Simulation summary

formula, case, method, remark, "infrared intensity (per cell, field normal to the surface) [km/mol]"
H-terminated Si(111) (apart from the reaction site), "band of the umbrella of GeH3 bonded to Si (one mode per cell) at the reacting site after the step GeH4(g) → GeH3* + H* (at two neighbouring top atoms (bare Si and bare Si)), 1.2 nm² supercell", r2SCAN+rVV10, "not checked against measurements; this method's intensities are noisy on Si and Ge, and weak ones by twofold or more; the product may have lower forms", 98
a-SiO2 (4.1 OH/nm²), "band of the Si-O stretch of OH bonded to Si (mixed with the bend of OH bonded to Si; the higher in wavenumber of 2 such; one mode per cell) at the reacting site before the step O-SiHCl2* + H2O → O-SiHCl(OH)* + HCl (earlier: SiHCl3 binds at O-H and loses Cl as HCl), 1.5 nm² supercell", PBEsol, "not checked against measurements; one small patch, and a learned potential made the glass", 98